[GGA-PBEsol] Na2TiWN4 (I-4): shear modulus (Hill average) = 35.73 GPa, Young's modulus (Hill average) = 91.77 GPa, elastic constant C11 = 125.1 GPa, elastic constant C12 = 35.33 GPa, elastic constant C13 = 56.43 GPa, elastic constant C33 = 92.32 GPa
[GGA-PBEsol] vacancy-ordered double perovskite Cs2PbCl6 (Fm-3m): shear modulus (Hill average) = 5.86 GPa, Young's modulus (Hill average) = 14.94 GPa, elastic constant C11 = 16.69 GPa, elastic constant C12 = 8.13 GPa, elastic constant C44 = 7.24 GPa